Au4P2S6 (P1)
functional: optB86b-vdW
volume per atom: 21.7 Å³/atom